First-principles data

crystal & symmetry & system & theory & remark & result \\
\hline
tetragonal AuCu$_{2}$Li & I-4m2, No. 119 & - & DFT (LDA) & doubtful: it includes the strain energy of another functional's geometry & enthalpy of formation -0.2 eV/atom \\
3R-copper indium oxide & - & -1.5% [1-100] uniaxial strain & GW (G0W0 from PBE) & - & calculated VBM–CBM gap 1.5 eV \\
tetragonal Pt$_{5}$Ni$_{3}$ & P4/mmm, No. 123 & ferromagnetic (110) sheets with alternating magnetization & DFT-r2SCAN & - & magnetic moment 0.0 μB per atom \\
trigonal Mg$_{2}$ZnSb$_{2}$ & P3m1, No. 156 & - & DFT-r2SCAN & - & average volume per atom 25 Å3/atom \\
RuOCl2 & Immm & at 6 GPa & r2SCAN+D3(BJ) & - & average volume per atom 16 Å3/atom \\
tetragonal CaPbMo$_{2}$O$_{8}$ & I-4, No. 82 & - & SevenNet-l3i5 (machine-learned potential) & - & bulk modulus K 65 GPa \\
orthorhombic Be$_{3}$ZnTe$_{3}$S & Imm2, No. 44 & Cm ordered phase, 42% dissimilar pairs & PET-OMAD-S+D3(BJ) (machine-learned potential) & - & bulk modulus K 67 GPa \\
monoclinic Ca$_{5}$Pt$_{4}$ & C2/m, No. 12 & +0.75% (001) biaxial strain & DFT-r2SCAN & - & strain energy 0.625 meV atom⁻¹; average in-plane normal stress (+ tensile, − compressive) 0.596 GPa \\